Computed values

Q: What does optPBE-vdW give for antiperovskite SnCa3O (remark: without LO-TO splitting)?
A: The top zone-centre optical mode is 293 1/cm.

Task: estimate the DFT-r2SCAN result for CuIrScMg (#216) (remark: without LO-TO splitting).
Answer: top zone-centre optical mode 301 1/cm

Task: estimate the DFT-r2SCAN result for Mo8Ta (#139) (at a pressure of 4.5 GPa) (remark: without LO-TO splitting).
Answer: top zone-centre optical mode 285 1/cm

Q: What does DFT-r2SCAN give for Al5Ni (#12) (remark: without LO-TO splitting)?
A: The top zone-centre optical mode is 406 1/cm.

Q: What does DFT-r2SCAN give for AlIn5P6 (#115) (remark: without LO-TO splitting)?
A: The top zone-centre optical mode is 414 1/cm.

Q: What does rVV10 give for Pd2Te2IBr3 (#6) (remark: without LO-TO splitting)?
A: The top zone-centre optical mode is 201 1/cm.

Q: What does DFT-r2SCAN give for Zr2Si2TeSe (P4mm) (+2% biaxial strain in the (110) plane) (remark: without LO-TO splitting)?
A: The top zone-centre optical mode is 335 1/cm.

Task: estimate the DFT-r2SCAN result for TlYGeBr6 (#149) (remark: without LO-TO splitting).
Answer: top zone-centre optical mode 198 1/cm

Q: What does DFT-HSE06 give for Sn4Ni (#139) ((001) in-plane biaxial strain of -1.2%) (remark: without LO-TO splitting)?
A: The top zone-centre optical mode is 177 1/cm.

Task: estimate the DFT-r2SCAN result for SnGaZn4Y6 (#12) (remark: without LO-TO splitting).
Answer: top zone-centre optical mode 183 1/cm

Q: What does DFT-PBEsol give for Sr2InO3F (P4/nmm) (remark: without LO-TO splitting)?
A: The top zone-centre optical mode is 644 1/cm.

Q: What does vdW-DF-cx give for NOBrF4 (#108) (at a pressure of 3 GPa) (remark: without LO-TO splitting)?
A: The top zone-centre optical mode is 2052 1/cm.

Q: What does DFT-r2SCAN give for ordered NbAs0.125P0.875 (#35) (at a pressure of 6 GPa) (remark: without LO-TO splitting)?
A: The top zone-centre optical mode is 413 1/cm.

Task: estimate the PET-OMat-S (machine-learned potential) result for Ti5Ir (P4/mmm) (remark: without LO-TO splitting).
Answer: top zone-centre optical mode 307 1/cm

Task: estimate the MACE-MPA-0 (machine-learned potential) result for WTl2O4 (#121) (remark: without LO-TO splitting).
Answer: top zone-centre optical mode 862 1/cm

Q: What does DFT-PBEsol give for Tl2MgSiSe4 (#121) ((001) in-plane biaxial strain of +2%) (remark: without LO-TO splitting)?
A: The top zone-centre optical mode is 404 1/cm.